When KHSO$_{3}$ in P$\bar{1}$ is calculated with DFT-LDA, the conduction-band effective mass is 1.46 m0.
We ran DFT-LDA on Sc2H2IBr3 in P3m1 and found that its conduction-band effective mass is 1.46 m0.